Simulation summary

Br1 H2 O2 Sc1 (space group No. 11) by r2SCAN+rVV10 → mass density 3.90 g/cm3, formation energy ΔEcp relative to the most competing phases 23 meV per atom, cohesive energy Ec 4.75 eV atom⁻¹
Bi1 La1 Lu2 O6 (space group No. 11) by r²SCAN → mass density 9.06 g/cm3, cohesive energy Ec 6.34 eV atom⁻¹
B2 C2 Th5 (space group No. 10) by r²SCAN → mass density 10.54 g/cm3, formation energy ΔEcp relative to the most competing phases 16 meV per atom, cohesive energy Ec 6.74 eV atom⁻¹, electronic density of states at the Fermi level N(EF) 0.67 per eV per atom
Ca1 O6 Rb2 Xe1 (space group No. 225) by GGA-PBE → mass density 4.70 g/cm3, formation energy ΔEcp relative to the most competing phases 289 meV per atom, cohesive energy Ec 3.03 eV atom⁻¹
Ca2 Rh3 Si1 (space group No. 194) by r²SCAN → mass density 6.75 g/cm3, formation energy ΔEcp relative to the most competing phases 68 meV per atom, cohesive energy Ec 4.86 eV atom⁻¹, electronic density of states at the Fermi level N(EF) 0.66 per eV per atom
Ba1 O6 Ta2 (space group No. 123) by r²SCAN → mass density 7.75 g/cm3, formation energy ΔEcp relative to the most competing phases 82 meV per atom [experiment: Ba1 O6 Ta2 (hexagonal, P6/mmm): density = 7.65 g/cm³ (experimental density)]
Mn4 N1 Pt4 (space group No. 123) by GGA-PBE → mass density 13.77 g/cm3, formation energy ΔEcp relative to the most competing phases 94 meV per atom, cohesive energy Ec 5.11 eV atom⁻¹, electronic density of states at the Fermi level N(EF) 0.40 per eV per atom
Ba1 O6 Ta1 W1 (space group No. 10), no spin by r²SCAN → mass density 8.35 g/cm3, cohesive energy Ec 6.77 eV atom⁻¹, electronic density of states at the Fermi level N(EF) 0.159 per eV per atom